According to DFT-r2SCAN, ordered Mo0.75W0.25S3 [Cm, monoclinic] has an electron effective mass m* of 1.01 mₑ.